With HSE06 on r2SCAN geometries, we obtain for a Ga atom (bonded to 4 O; 3.30 Å from the defect) at an O vacancy (charge +2; the missing O was bonded to 1 In, 1 Ga and 1 Zn; nearest metals In at 1.9 Å, Zn at 2.0 Å, Ga at 2.5 Å, Ga at 3.1 Å and Ga at 3.3 Å) in a-InGaZnO$_4$ cooled at a rate of 270 × 10¹² K/s (remark: such values missed their lab check; a learned potential made the glass) a quadrupole coupling C_Q of ⁷¹Ga of 27.2 MHz.